Simulation summary

Task: estimate the r2SCAN result for Na2UF8 (I4/mmm).
Answer: average volume of sodium atoms by Bader partitioning 8.2 Å^3, average volume of uranium atoms by Bader partitioning 13.3 Å^3 and average volume of fluorine atoms by Bader partitioning 15.2 Å^3

Task: estimate the r2SCAN+U+rVV10 result for Li2CuPuCl8 (No. 2).
Answer: occupied Cl 3p band center relative to the valence band maximum -1.74 eV

Task: estimate the r2SCAN result for CaCo2C2 (I4/mmm).
Answer: average interband ε₂ between 800 and 2500 nm 15

Q: What does r2SCAN+rVV10 give for C14H11ClN2O (P-1)?
A: The valence-band separation Ev1 − Ev2 is 0.02 eV.